The (110) surface of Nb4VC5 in C2/m (5.9 Å film) was studied in GGA-PBEsol, where its work function Φ equals 3.75 eV.

A (100) slab of UNi2P2 (uranium nickel phosphide) in I4/mmm, No. 139 (film thickness 3.7 Å) was studied in r²SCAN, where its work function Φ equals 4.70 eV.

B19 TiAu(100) surface in Pmma, No. 51 (film thickness 9.2 Å) was studied in HSE, where its work function Φ equals 4.28 eV.

A (001) slab of IrPt intermetallic in I41/amd, No. 141 (film thickness 7.8 Å) was studied in r2SCAN+SOC, where its work function Φ equals 5.67 eV.